First-principles data

At the RPBE level, diffusion of the interstitial C along the coincidence interface of Si-terminated CoSi2(111) with Si-terminated 3C-SiC(111) (lattices matched 9:13 by surface cells, in-plane rotation 13.9°, SiC lattice strained to fit by 1.5% and 1.5%) (remark: the same calculation in r2SCAN missed its lab check; an idealized interface; the defect's lowest form includes an antisite, and might come apart; some host atoms leave their sites in the lowest form) shows a lowest activation energy for migration along the boundary minus that in the bulk of 1.63 eV and a migration barrier in the easiest direction minus the bulk's, plus the segregation energy of -0.32 eV.